DFT results

formula	symmetry	system	theory	remark	result
BiSbTe3	R3m	N on Te's site, site 3a at 0 0 0.82, in the growth that favours it most	r2SCAN+rVV10 with HSE06 band edges	-	ΔHf (EF = E_VBM + Eg/2) 2.79 eV
SbSeF	#156	vacancy on the F sublattice, optimal growth conditions for forming the defect	r2SCAN+rVV10 with HSE06 band edges	The perfect crystal gains by a distortion that a defect or a carrier set off in another calculation, so it is probably unstable at 0 K, and these numbers are for the undistorted form	ΔHf (EF = E_VBM + Eg/2) -0.51 eV
ScIn(BO3)2(01-12) surface	#148	terminated by a half-occupied layer of O over a half-occupied layer of B2O2, a half-occupied layer of O and ScIn	r2SCAN	-	occupied surface-state level above the bulk VBM 0.24 eV; depth of empty surface states below the conduction band minimum 0.84 eV; directionally averaged tensile surface stress 1.1 N/m
Bi2Se2S	#62	S antisite on the Bi site, on the 4c site with fractional coordinates (0.01, 0.25, 0.17)	HSE06	-	(+1/-1) thermodynamic transition level above the valence band edge 0.64 eV; (+1/-1) thermodynamic transition level below the conduction band edge 0.90 eV
Sr6Y2Al4O15(100) surface	#5	terminated by O over O and Al, from the bulk band edges	HSE06	-	EA 1.5 eV
RhSbAs	#14	vacancy on the Sb sublattice, optimal growth conditions for forming the defect	r2SCAN with HSE06 band edges	-	formation energy at the VBM for charge state 0 2.77 eV; formation energy at the VBM for charge state -1 3.19 eV; formation energy at the VBM for charge state -3 4.50 eV
CrSnO4	P21/c	-	r2SCAN	-	Cr magnetic moment 1.79 μB
Ni2V2O7	C2/m	(010) surface, ending in Ni over 2 O, from the bulk band edges	r2SCAN+U	-	EA 4.9 eV
Sr3B2S6	C2/c	Cl on S's site, site 8f at 0.22 0.31 0.78	r2SCAN with HSE06 band edges	-	(+1/0) thermodynamic transition level above the valence band edge 2.20 eV; (+1/0) thermodynamic transition level below the conduction band edge 1.10 eV
InGaZnO4	#10	N substituting for O complexed with a vacancy on the In sublattice, ordered alloy phase	HSE06	N_O–v_In(+2) may not be converged	(+2/+1) thermodynamic transition level above the valence band edge 2.21 eV; (+2/+1) thermodynamic transition level below the conduction band edge 0.77 eV
Bi3SbO7	#2	vacancy on the O sublattice, 2i site at (0.47, 0.38, 0.18), under the growth conditions most favorable for the defect	r2SCAN with HSE06 band edges	further charges may be stable	formation energy at the VBM for charge state +2 -2.96 eV; formation energy at the VBM for charge state +1 -0.70 eV; formation energy at the VBM for charge state 0 1.26 eV
Hf2O(PO4)2	Cmce	neutral P vacancy, P-rich	r2SCAN	-	ΔEf 12.7 eV
Cd0.629Hg0.371Te	#216	random mixed crystal	HSE06	-	calculated electronic band gap Eg with SOC included 0.66 eV; calculated bandgap bowing coefficient b 0.16 eV
Y6GaBi2(0001) surface	#189	terminated by Y3Bi2 over Y3Ga	r2SCAN+rVV10	-	work function Φ 3.3 eV
ordered AgInSe1.5S0.5	#5	vacancy on the Ag sublattice, optimal growth conditions for forming the defect	r2SCAN+rVV10 with HSE06 band edges	-	formation energy at the VBM for charge state 0 1.09 eV; formation energy at the VBM for charge state -1 1.14 eV
Ba2Ge	Pnma	(100) surface, ending in Ba over Ba, from the bulk band edges	r2SCAN	-	EA 1.7 eV